[PBEsol on rescaled r2SCAN geometries] cubic niobium (space group Im-3m), freestanding 1.17-nm-thick (110)-oriented thin film, 5 layers of atoms, upper face decorated with ordered nitrogen adatoms at an areal density of 6.4 nm⁻² (remark: functionals differ widely on its moments): largest atomic moment, m_max = 0.00 μ_B
[PBEsol on rescaled r2SCAN geometries] hexagonal titanium (space group P6_3/mmc), freestanding 1.78-nm-thick (10-11)-oriented thin film, 16 atomic planes, both surfaces ending in Ti 0.37 Å above the adjacent plane as cut (remark: functionals differ widely on its moments): largest atomic moment, m_max = 0.44 μ_B, lowest site magnetic moment (largest moment taken as positive) = -0.02 μ_B, summed site magnetic moments Σm_i per 16-atom cell = 1.22 μ_B
[r2SCAN] Ru2Si (space group Pnma), free-standing 0.61 nm diameter [100] nanowire, 12 atoms per repeat, as Ru8Si4 (remark: magnetic here, unlike the bulk, perhaps spuriously; functionals differ widely on its moments): largest atomic moment, m_max = 1.26 μ_B, lowest site magnetic moment (largest moment taken as positive) = -1.26 μ_B, summed site magnetic moments Σm_i per 12-atom cell = 0.00 μ_B
[PBEsol on rescaled r2SCAN geometries] Nb3Al (space group Pm-3n), free-standing 0.77 nm diameter [111] nanowire, 24 atoms per repeat, as Al6Nb18 (remark: functionals differ widely on its moments): largest atomic moment, m_max = 0.00 μ_B